[GGA-PBE] CdO6Sn2Zn in R3, No. 146, +1.5% shear deformation between [11-20] and [0001] (remark: doubtful): hole mass (harmonic mean over directions) = 2.411 m_e
[GFN1-xTB (tight binding)] MoS8W3 in Imm2, No. 44, biaxial ε_∥ = -1.6%, (001) plane: hole mass (harmonic mean over directions) = 0.690 m_e, energy relative to the unstrained cell = 4.207 meV/atom, mean in-plane stress, positive in tension = -2.576 GPa
[MS2] MoSeTe in P63mc, at 2 GPa: hole mass (harmonic mean over directions) = 1.041 m_e
[vdW-DF-cx] CaO2 in I4/mmm, No. 139 (remark: doubtful): hole mass (harmonic mean over directions) = 1.808 m_e
[GGA-PBE] As3Na5Sr2 in I4/mmm, No. 139 (remark: doubtful: the gap is so narrow that the bands may be inverted): hole mass (harmonic mean over directions) = 0.751 m_e
[GGA-PBEsol] Al3As2InP2 in R3m, No. 160, biaxial ε_∥ = -0.75%, (0001) plane: hole mass (harmonic mean over directions) = 0.267 m_e, energy relative to the unstrained cell = 1.316 meV/atom, mean in-plane stress, positive in tension = -1.218 GPa
[PBE+D3(BJ)] Mo2S7SeW2 in Cm, No. 8: hole mass (harmonic mean over directions) = 0.701 m_e
[LAK] BIn3N4 in Pm, No. 6: hole mass (harmonic mean over directions) = 0.267 m_e
[LAK] cubic O2Zr: hole mass (harmonic mean over directions) = 0.723 m_e
[DFT-LDA] Na3SbSeS3 in R3m, -0.75% biaxial strain in the (0001) plane: hole mass (harmonic mean over directions) = 0.870 m_e
[TASK] GeHfMg2O6 in R3, No. 146 (remark: doubtful): hole mass (harmonic mean over directions) = 1.480 m_e
[r²SCAN] O6WY2 in Cmce, No. 64 (remark: doubtful): hole mass (harmonic mean over directions) = 1.556 m_e
[GGA-PBEsol] Ga2AlPAs2 in Pm, +2% biaxial strain in the (001) plane: hole mass (harmonic mean over directions) = 0.159 m_e, energy relative to the unstrained cell = 8.998 meV/atom, mean in-plane stress, positive in tension = 3.217 GPa
[GGA-PBEsol] ClFNa2 in P4/mmm, No. 123 (remark: doubtful): hole mass (harmonic mean over directions) = 1.893 m_e
[GGA-PBE] Na2TaNbO6 in R-3 (remark: doubtful): hole mass (harmonic mean over directions) = 3.500 m_e
[GGA-PBEsol] rock-salt ClLi, biaxial ε_∥ = +1.6%, (110) plane (remark: doubtful): hole mass (harmonic mean over directions) = 1.105 m_e
[r²SCAN] AgO2Sb in P4mm, No. 99: hole mass (harmonic mean over directions) = 0.701 m_e
[optB88-vdW] IInLiP in R3m, No. 160 (remark: doubtful): hole mass (harmonic mean over directions) = 0.371 m_e
[GGA-PBEsol] Ge4LiNa3 in Pnma, No. 62: hole mass (harmonic mean over directions) = 0.357 m_e
[WC] Ti3Se2O4 in C2: hole mass (harmonic mean over directions) = 1.520 m_e
[revPBE] brannerite CdO6V2, biaxial ε_∥ = +1%, (010) plane: hole mass (harmonic mean over directions) = 1.166 m_e
[PBE+rVV10L] GeO2Zn in R-3m, No. 166: hole mass (harmonic mean over directions) = 0.630 m_e
[r²SCAN] O8SiZr3 in P2/m, No. 10, external pressure of 10 GPa: hole mass (harmonic mean over directions) = 2.174 m_e
[GGA-PBE] calcite-type CMgO3: hole mass (harmonic mean over directions) = 3.301 m_e
[GGA-PBE] Br6CsMg2Rb in P-6m2, No. 187: hole mass (harmonic mean over directions) = 1.520 m_e
[vdW-DF] CaHgMg2O4 in R3m, No. 160, external pressure of 10 GPa: hole mass (harmonic mean over directions) = 1.524 m_e
[GLLB-SC] TiSi2C3 in P3m1, -3% biaxial strain in the (0001) plane: hole mass (harmonic mean over directions) = 0.824 m_e
[GGA-PBE] GeO8Si2Sr2 in P4bm, No. 100 (remark: doubtful): hole mass (harmonic mean over directions) = 6.687 m_e
[DFT-LDA] Mo2S3Se in P3m1, No. 156: hole mass (harmonic mean over directions) = 0.756 m_e
[LDA (VWN)] CuLaOSe in P4/nmm, No. 129: hole mass (harmonic mean over directions) = 0.529 m_e [observed: CuLaOSe (P4/nmm): hole mass 1.6 m_e (film, 1.7e+21 carriers per cm³, Mg-doped, degenerate, Drude analysis with Hall data, free-carrier absorption)]
[PBEsol+U] CeO3Sr in P3m1, No. 156, -3% biaxial strain in (0001), no Poisson relaxation (remark: doubtful): hole mass (harmonic mean over directions) = 2.651 m_e
[vdW-DF-C09] O6SnSr2Zr in Amm2, No. 38, external pressure of 4 GPa (remark: doubtful): hole mass (harmonic mean over directions) = 1.311 m_e